Simulation summary

- cubic Ti₃Rh in Fm3̄m, no. 225: WC (remark: not the ground state) density of states within about 0.2 eV of the Fermi level 1.486 states/eV per atom, mean Fermi velocity 2.484 10⁵ m/s, spin polarisation near the Fermi level -18.92 %, largest spin moment on one atom 1.120 μB
- hexagonal Hf₂ZnC in P6₃/mmc, no. 194: HSEsol density of states within about 0.2 eV of the Fermi level 0.379 states/eV per atom
- tetragonal CaAgPtGe₂ in I4̄m2, no. 119: optB86b-vdW density of states within about 0.2 eV of the Fermi level 0.450 states/eV per atom
- trigonal ScZrSnN in P3̄m1, no. 164, lattice fixed to that of ScTiSnN: r2SCAN+SOC density of states within about 0.2 eV of the Fermi level 0.303 states/eV per atom
- TiPd7 in Fm-3m: SCAN+rVV10 density of states within about 0.2 eV of the Fermi level 1.047 states/eV per atom
- rhombohedral Ca₂RhPt₃ in R3̄m, no. 166: DFT-PBEsol density of states within about 0.2 eV of the Fermi level 0.409 states/eV per atom, shear modulus (Hill average) 72.79 GPa, Young's modulus (Hill average) 188.2 GPa, elastic constant C11 261.9 GPa, elastic constant C12 102.7 GPa, elastic constant C13 92.96 GPa
- AgCuAl6 in P4/mmm: rSCAN density of states within about 0.2 eV of the Fermi level 0.339 states/eV per atom
- NbMoSeTe3 in P3m1: PBEsol+SOC density of states within about 0.2 eV of the Fermi level 0.604 states/eV per atom, largest spin moment on one atom 0.024 μB
- orthorhombic ZnPt₂In in Cmcm, no. 63: DFT (LDA) density of states within about 0.2 eV of the Fermi level 0.248 states/eV per atom
- SrAuP in P-6m2: MS2 density of states within about 0.2 eV of the Fermi level 0.259 states/eV per atom, mean Fermi velocity 3.973 10⁵ m/s
- cubic InYAuAg in F4̄3m, no. 216: hybrid DFT (HSE06) density of states within about 0.2 eV of the Fermi level 0.280 states/eV per atom
- Ti2BTe in R-3m, on the lattice of Hf2BTe: SOGGA density of states within about 0.2 eV of the Fermi level 0.761 states/eV per atom, mean Fermi velocity 2.911 10⁵ m/s